Computed values

Formula & Space group & Functional & Result \\
\hline
PuPdCsCl$_6$ & P312 & r2SCAN+U & per-atom electron population of the occupied Cs(5p) states 6.0; normalized first moment of the occupied Cs 5p projected density of states about the VBM -7.48 eV; per-atom electron population of the occupied Pd(4d) states 8.6; normalized first moment of the occupied Pd 4d projected density of states about the VBM -2.57 eV; per-atom electron population of the occupied Pu(6d) states 1.8; per-atom electron population of the occupied Pu(5f) states 5.2 \\
RuCsP$_2$O$_7$ & C2 & DFT-r2SCAN & 300 K effective density of valence-band states N$_V$ 3.8e+20 per cm³; separation of the two highest valence bands in the VBM spin channel 0.09 eV; depth of the opposite-spin valence-band top below the VBM 0.34 eV \\
GaCoTa & P$\bar{6}$2m & DFT-r2SCAN & net magnetization 0.28 T; spin polarization ratio at the Fermi level 10 % \\
barylite-1O (Be$_2$BaSi$_2$O$_7$) & - & DFT-r2SCAN & ⟨V$_{Bader}$⟩(Ba) 23.7 Å^3; ⟨V$_{Bader}$⟩(Be) 1.4 Å^3; ⟨V$_{Bader}$⟩(Si) 2.7 Å^3; ⟨V$_{Bader}$⟩(O) 14.6 Å^3 \\
Be2GeSiP4 & I-4 & GW (G₀W₀@r2SCAN) & calculated min. direct gap 2.14 eV; Z(VBM) 0.78; renormalisation factor Z at the conduction-band minimum 0.80; calculated SOC-corrected band gap 1.78 eV; calculated E$_g$^dir (with SOC) 2.12 eV \\
IrZn2Ga & P63/mmc & DFT-r2SCAN & mean atomic volume 15.3 Å3/atom \\
Ga$_2$Zn$_9$Sc$_3$ & Immm & DFT-r2SCAN & principal component of the electric field gradient at the gallium site -5.24 ×10²¹ V/m²; Ga-site field-gradient asymmetry parameter 0.21; absolute value of eQV_zz/h at the gallium nucleus 21.7 MHz; highest pure quadrupole resonance frequency of gallium 10.9 MHz \\
MnSb4Se7 & C2/m & r2SCAN+rVV10 & magnetic moment 0.00 μ_B/atom \\
Sn$_2$SbTe & R$\bar{3}$m & r2SCAN+rVV10 & formation enthalpy -0.12 eV atom⁻¹ \\
Yb2LuBiO6 & P21/c & DFT-r2SCAN & per-atom electron population of the occupied Lu(4f) states 14; normalized first moment of the occupied Lu 4f projected density of states about the VBM -2.35 eV; per-atom electron population of the occupied Bi(6s) states 1.7; normalized first moment of the occupied Bi 6s projected density of states about the VBM -8.09 eV; per-atom electron population of the occupied Bi(6p) states 1.3; normalized first moment of the occupied Bi 6p projected density of states about the VBM -4.30 eV \\
Mo2NiRh9 & P-1 & DFT-r2SCAN & ⟨V$_{Bader}$⟩(Mo) 12.6 Å^3; ⟨V$_{Bader}$⟩(Ni) 10.9 Å^3; ⟨V$_{Bader}$⟩(Rh) 14.3 Å^3 \\
ZnIr$_2$La$_2$ & Immm & DFT-r2SCAN & Fermi-level DOS including spin-orbit effects 0.69 per eV per atom; atomisation energy per atom including spin-orbit effects 5.10 eV atom⁻¹ \\
RbBrCl$_2$ & R$\bar{3}$m & r2SCAN+rVV10 & energy separation between the two highest valence bands 0.00 eV \\
Ni$_2$Zr$_3$ & Immm & DFT-r2SCAN & mean atomic volume 18.2 Å3/atom \\
Li10N3Cl & P-6m2 & r2SCAN shifted to the HSE06 gap & ordinary index n$_o$ at 589 nm (E ⊥ c) 2.15; refractive index n$_c$ at 589 nm 2.14 \\
UAc$_2$Ca$_3$As$_6$ & C2/m & r2SCAN+rVV10 & ⟨V$_{Bader}$⟩(Ca) 14.8 Å^3; ⟨V$_{Bader}$⟩(Ac) 25.8 Å^3; ⟨V$_{Bader}$⟩(U) 20.7 Å^3; ⟨V$_{Bader}$⟩(As) 36.8 Å^3 \\